Simulation summary

KBr(001) with a Sn(100) overlayer was studied in r2SCAN+rVV10 with HSE06 band edges, where its electron injection barrier equals 2.81 eV. Within r2SCAN with HSE06 band edges, a LaSi/AlAs(110) stack (remark: this method failed a lab check: a barrier's change between two contacts on one III–V crystal; this method failed a lab check: a barrier's change between two nitrides or other such compounds on Si or Ge) is found to have an electron injection barrier of 1.25 eV and a hole injection barrier of 0.745 eV. the interface between HfSr and ZrO2 was studied in r2SCAN meta-GGA (remark: a learned potential made the glass), where its separated-electrode WF equals 2.73 eV and its unrelaxed work of separation equals 3.11 J/m^2. Within HSE06 hybrid DFT, Mg2Ge2AsP3 (C2) is found to have a minimum vertical separation between the two lowest conduction bands near the CBM (HSE06, up to 5 eV) of 0.15 eV. Within r2SCAN+rVV10, the Zn(0001)/ML WSSe (Se side down) junction is found to have an unrelaxed work of separation W_sep of 0.438 J/m^2, an out-of-plane spacing between the 2D layer and the electrode of 3.30 Å, a work function Φ of the contact of 4.17 eV and a VL shift on addition of the two-dimensional layer of 0.655 eV. hexagonal MoS2(0001) grown on PtF4(110), coincidence cell 3 was studied in r2SCAN+rVV10 with HSE06 band edges, where its valence band lineup (MoS2 measured from PtF4) equals 1.53 eV and its conduction band lineup (MoS2 measured from PtF4) equals -0.327 eV. Within r2SCAN+rVV10 with HSE06 band edges, a bcc W(110)/BaAgSb(10-10) Schottky contact (remark: this method failed a lab check: a barrier's change between two metals on one substrate) is found to have an electron injection barrier of 0.543 eV and a hole injection barrier of -0.188 eV. Co3Pb on amorphous ZrO2 was studied in r2SCAN meta-GGA (remark: a learned potential made the glass), where its separated-electrode WF equals 4.10 eV and its unrelaxed work of separation equals 0.206 J/m^2.